DFT results

AgRhS2 (space group R-3m), holes by HSE06+SOC -> Seebeck coefficient at 300 K and a carrier concentration of 1e+18 cm⁻³ 700 uV/K, Seebeck coefficient at 300 K and a carrier concentration of 1e+19 cm⁻³ 502 uV/K, Seebeck coefficient at 300 K and a carrier concentration of 1e+20 cm⁻³ 303 uV/K, Seebeck coefficient at 300 K and a carrier concentration of 1e+21 cm⁻³ 107 uV/K
HfZrO4 (space group P-1), absolute temperature 600 K by r2SCAN meta-GGA -> median free path of the heat carriers 14 nm, median group velocity v_g of the heat carriers 3.1 km s⁻¹, median lifetime of heat-carrying phonons 4.3 ps
Y3AgSiS7 (space group P6_3) by r2SCAN meta-GGA -> c_v at 298 K 0.427 J/g·K
Ca3Al2Si3O12 (space group Ia-3d) by r2SCAN meta-GGA -> ω_max 1010 cm⁻¹, mean phonon frequency 477 cm⁻¹, T_D derived from the average phonon frequency 914 K, maximum phonon gap width Δω_max 160 cm⁻¹, zero-point vibrational energy 88.6 meV atom⁻¹, c_v at 298 K 0.729 J/g·K [lab value: Debye temperature 824 K (grossular garnet, 300 K)]